First-principles data

When chlorine substituting for oxygen in amorphous indium zinc oxide with In:Zn = 5:1 (at an O site originally bonded to Zn at 2.04 Å, In at 2.27 Å, In at 2.32 Å, In at 2.43 Å, In at 2.53 Å, Fermi level at the conduction band minimum, against ½Cl2 and ½O2) is calculated with DD-PBE0 (remark: a learned potential made the glass; not checked against measurements; one site in one model), the formation energy of the defect in the +1 charge state is 1.25 eV and the formation energy of the defect in the -1 charge state is 2.98 eV.